Calculated properties

The (Vac_Ge + Sb_Ge) complex in germanium (Ge) (at the measured lattice, charge -2, spin 1/2, about Cs symmetry, nucleus: Ge with 4 Ge at 2.45 to 2.46 Å, 4.3 Å from the atom with the most spin, mean of 2 alike) was studied in DFT-HSE06 (remark: probably depends on the cell's size; the isotropic part lacks core polarization), where its principal ⁷³Ge hyperfine value (smallest in size) equals -2.86 MHz, its principal ⁷³Ge hyperfine value (middle in size) equals -2.92 MHz and its principal ⁷³Ge hyperfine value (largest in size) equals -6.11 MHz.